Simulation summary

r2SCAN run on ordered Ba0.5Sr0.5PdZn [#164] finished: average volume per atom = 25.2 A^3/atom
r2SCAN run on Cs2TeCl4Br2 [I4/mmm] (remark: without LO-TO splitting) finished: highest phonon wavenumber at q = 0 (without LO–TO splitting) = 264 cm^-1
PBEsol run on V2SrO6 [#12] finished: wavenumber of the lowest-lying optical phonon at the Brillouin zone centre (negative if imaginary) = 92.19 cm^-1, mean electronic dielectric constant ε∞ = 5.073, directionally averaged long-wavelength refractive index = 2.252
PET-OMat-S (machine-learned potential) run on Zn4Ca2B4ON [#65] finished: K0 = 110 GPa